DFT results

DFT-PBE run on Ti₂ZrHfO₈ in Pm, [100], [010] shear strain component = +1.5% finished: strain energy = 0.257 meV atom⁻¹, stress in shear = 0.289 GPa
LAK run on BaCdSn2 in Amm2 (remark: doubtful: it includes the strain energy of another functional's geometry) finished: formation energy from the elements = -0.2 eV atom⁻¹